Computed values

Calculations on gaseous Zr(OMe)4 (name: tetramethoxozirconium) with ωB97X-D3(BJ) yield a Hirshfeld partial charge on zirconium of 0.87 e and a q_Hirshfeld per OCH₃ ligand of -0.22 e.

Calculations on gaseous ZrCpH2⁻ (triplet, anion of: (cyclopentadienyl)dihydridozirconium) with ωB97X-D3(BJ) yield a Hirshfeld partial charge on zirconium of 0.04 e, a Hirshfeld charge on the Cp ligand of -0.47 e, a lowest Hirshfeld charge of any monatomic H ligand on the Zr centre of -0.29 e, a most positive charge from Hirshfeld population analysis for a terminal hydrogen attached to the zirconium centre of -0.27 e, a Hirshfeld spin population on the Zr atom of 1.55 and a Hirshfeld ρ_spin(Cp) of 0.41.

With ωB97X-D3(BJ), we obtain for gaseous Zr(iPr)Cl3⁺ (doublet, cation of: trichloro(isopropyl)zirconium) a Hirshfeld partial charge on zirconium of 0.68 e, a total Hirshfeld charge of the CH(CH₃)₂ moiety of 0.56 e, a minimum Hirshfeld charge on a single Cl atom of -0.09 e, a Hirshfeld charge of the most positive chlorine atom of -0.08 e, a Hirshfeld spin population on the Zr atom of 0.17 and a Hirshfeld spin population on the isopropyl ligand of 0.79.

Calculations on gaseous ZrCpMe2⁺ (singlet, cation of: (cyclopentadienyl)dimethylzirconium) with ωB97X-D3(BJ) yield a Hirshfeld partial charge on zirconium of 0.90 e, a Hirshfeld charge on the Cp ligand of 0.26 e and a Hirshfeld charge on each CH3 ligand of -0.08 e.

With ωB97X-D3(BJ), we obtain for gaseous Zr(NMe2)⁻ (triplet, anion of: (dimethylamido)zirconium) a Hirshfeld partial charge on zirconium of -0.58 e, a Hirshfeld charge of the dimethylamido group of -0.42 e, a Hirshfeld spin population on the Zr atom of 1.94 and a spin population (Hirshfeld) on N(CH3)2 of 0.06.

With ωB97X-D3(BJ), we obtain for gaseous Zr(NH2)4 (name: tetraamidozirconium) a Hirshfeld partial charge on zirconium of 0.77 e and a charge on each amido ligand (Hirshfeld) of -0.19 e.

With ωB97X-D3(BJ), we obtain for gaseous Zr(vinyl)Cl3 (name: trichloro(vinyl)zirconium) a Hirshfeld partial charge on zirconium of 0.62 e, a Hirshfeld charge on the vinyl group of -0.07 e, a minimum Hirshfeld charge on a single Cl atom of -0.19 e and a Hirshfeld charge of the most positive chlorine atom of -0.17 e.

Calculations on gaseous ZrH3Cl (name: chlorotrihydridozirconium) with ωB97X-D3(BJ) yield a Hirshfeld partial charge on zirconium of 0.69 e, a partial charge per H atom (Hirshfeld) of -0.17 e and a Hirshfeld partial charge on chlorine of -0.17 e.

With ωB97X-D3(BJ), we obtain for gaseous Zr(OtBu)4 (name: tetrakis(tert-butoxo)zirconium) a Hirshfeld partial charge on zirconium of 0.80 e and a Hirshfeld charge on each tert-butoxo ligand of -0.20 e.

With ωB97X-D3(BJ), we obtain for gaseous ZrCl4⁺ (doublet, cation of: zirconium tetrachloride) a Hirshfeld partial charge on zirconium of 0.83 e, a minimum Hirshfeld charge on a single Cl atom of -0.04 e, a Hirshfeld charge of the most positive chlorine atom of 0.12 e, a Hirshfeld spin population on the Zr atom of -0.01, a min. Hirshfeld spin on one Cl atom of 0.00 and a maximum Hirshfeld spin population on a single Cl atom of 0.50.

Calculations on gaseous ZrF4(PH3)⁻ (doublet, anion of: tetrafluoro(phosphine)zirconium) with ωB97X-D3(BJ) yield a Hirshfeld partial charge on zirconium of 0.52 e, a partial charge per F atom (Hirshfeld) of -0.35 e, a q_Hirshfeld(PH3) of -0.11 e, a Hirshfeld spin population on the Zr atom of 0.51, a min. Hirshfeld spin on one F atom of 0.01 and a maximum Hirshfeld spin population on a single F atom of 0.04.

Calculations on gaseous ZrF3(NH2)⁻ (doublet, anion of: amidotrifluorozirconium) with ωB97X-D3(BJ) yield a Hirshfeld partial charge on zirconium of 0.41 e, a partial charge per F atom (Hirshfeld) of -0.37 e, an amido ligand charge (Hirshfeld) of -0.30 e, a Hirshfeld spin population on the Zr atom of 0.92, a Hirshfeld spin population on each F atom of 0.02 and a net spin population on the amido moiety in the Hirshfeld scheme of 0.03.